Computed values

r2SCAN+rVV10 run on clean 2×1-reconstructed Si0.25Ge0.75(001) surface, gain peak (mostly the scissor of BH2 bonded to Si) in the infrared difference spectrum (after less before, reacting groups only, field normal to the surface, 20 cm-1 line width) of the step BH3(g) → BH2* + H* (at the two atoms of one dimer (bare Si and bare Si)), in-plane cell area of 2.5 nm² (remark: the product may have lower forms) finished: harmonic wavenumber = 1099 cm-1
r²SCAN run on In-Ga-Zn oxide (amorphous, 1:3:6 metal atomic ratio), O atom (bonded to 4 Zn; 3.93 Å from the defect) at interstitial H (charge -1; as a hydroxyl; nearest metals Zn at 2.3 Å, Zn at 2.4 Å, Ga at 2.6 Å, Zn at 2.6 Å and In at 3.0 Å) (remark: such values missed their lab check; a learned potential made the glass; metals trap two of the electrons, and in HSE06 such forms are almost never as stable as charge +1; includes a lasting rearrangement of the glass; the sign means little, as η is near 1) finished: quadrupole coupling C_Q of ¹⁷O = -1.58 MHz, field-gradient asymmetry η = 0.96
DD-r2SCAN run on ordered Hf0.5Zr0.5O2 [No. 7], La_Zr–Sr_Hf complex, atomically ordered alloy, global-minimum geometry for each charge state q (remark: not checked against measurements) finished: relaxation volume (charge -1, Fermi level at the valence band top) = 28.4 Å³, relaxation volume (charge -1, Fermi level at the conduction band bottom) = 26.3 Å³, slope of the formation energy with tensile biaxial strain in the (001) plane (charge -1, Fermi level at the valence band top) = -488 meV/%, slope of the formation energy with tensile strain under uniaxial stress along [100] (charge -1, Fermi level at the valence band top) = -73 meV/%
HSE run on beta-Si3N4 [P63/m], vanadium (V, which isn't a vacancy) on Si's site, charge 0, spin 1/2, about Cs symmetry, nucleus: Si with 4 N at 1.71 to 1.74 Å, 3.01 Å from the atom with the most spin finished: net spin on the atom (in its Voronoi cell) = 0.005 electrons, net s spin on the atom (in its PAW sphere) = 0.003 electrons, net p spin on the atom (in its PAW sphere) = 0.004 electrons, net d spin on the atom (in its PAW sphere) = 0.001 electrons
r2SCAN with HSE06 band edges run on ordered Ga0.25Al0.75P [No. 215], Au_i center, atomically ordered alloy (remark: a lower state may be missing; spin-orbit coupling matters here, and is left out; less sure for a partly filled d or f shell; a charge may not be stable) finished: transition level above valence band (+1/0) = 1.63 eV, transition level below conduction band (+1/0) = 0.68 eV, transition level above valence band (0/-1) = 1.72 eV, transition level below conduction band (0/-1) = 0.59 eV
HSE run on Ga3AlP4 [P-43m], Ag on Ga's site, an ordered alloy finished: emission width at 300 K (electron capture at charge -1) = 0.24 eV
G0W0@ωB97X-D3(BJ)//ωB97X-D3(BJ) run on gaseous GeEt4, name: tetraethylgermane (remark: not checked against measurements) finished: binding energy of occupied level 12 (counted from the highest, with levels of like energy grouped) = 20.6 eV, binding energy of occupied level 13 (counted from the highest, with levels of like energy grouped) = 23.8 eV, binding energy of occupied level 14 (counted from the highest, with levels of like energy grouped) = 24.3 eV
rev-vdW-DF2 run on elementary step CH2CHCH* → C2H2* + CH2* over the Si termination of NiSi2(111) covered by an additional 15.6 Si atoms per nm², in-plane cell area 1.15 nm² (remark: this method missed its lab check on clean surfaces' barriers; the barrier may be too high, as the path starts above the reactants' lowest state; the surface itself rearranges) finished: energy of the transition state less that on the clean surface, both relative to the gas = -0.11 eV
r²SCAN run on In-Ga-Zn oxide (amorphous, 4:1:1 metal atomic ratio), In atom (bonded to 6 O; 3.61 Å from the defect) at interstitial H (charge -1; as H on metal; nearest metals Ga at 1.6 Å, In at 2.8 Å, In at 3.1 Å, In at 3.3 Å and Ga at 3.3 Å) (remark: not checked against measurements; a learned potential made the glass; usually not the lowest form at this charge; without the cell's charged background, about 0.2 eV higher per unit of positive charge; with the core hole its sign may differ) finished: initial-state In 1s binding-energy shift (relative to its element's mean in the defect-free film) = -0.33 eV, initial-state In 1s binding-energy shift (relative to the same atom without the defect) = -0.01 eV
r2SCAN+rVV10 run on amorphous phase of In2O3, reaction In-O + HBr → In-Br + H-O of one molecule with one In-O bond, at one 2.24 Å bond picked for a low transition state, with the attacked In bonded to 5 O, and the leaving O to 4 In at angles of 97°, 101° and 135° to the bond, in the product (remark: a learned potential made the glass; other bonds change too; the molecule falls apart with no barrier) finished: distance from the attacked In to the leaving O = 3.48 Å, distance from the attacked In to the molecule's Br = 2.70 Å, distance from the molecule's Br to the transferred H = 2.07 Å, distance from the leaving O to the transferred H = 0.98 Å
ωB97M-V/SMD//B3LYP-D4 run on second intermediate in the aqueous cleavage of the Ti-O bond of TiF3-OSi(OH)3 (a cluster model of a silicate of Ti) by HF, 3 further explicit waters, etchant at 1 mol/L, a path on which the metal first binds the new group; at this point: with the bond whole and a new group other than water on the metal finished: Ti-O Wiberg bond order (bond to the leaving group) = 0.30, intrinsic atomic orbital charge on the central Ti = 1.66 e, intrinsic atomic orbital charge on the leaving O = -0.87 e
PBEsol on HSE06 geometries run on diamond (C), Ag_C center, charge -1, spin 1, about C3v symmetry, nucleus: C with 4 C at 1.51 to 1.55 Å, 3.98 Å from the atom with the most spin, mean of 3 alike finished: isotropic ¹³C hyperfine coupling a = 11.9 MHz, axial ¹³C hyperfine coupling b (A∥ = a + 2b) = 1.41 MHz, net spin on the atom (in its Voronoi cell) = 0.022 electrons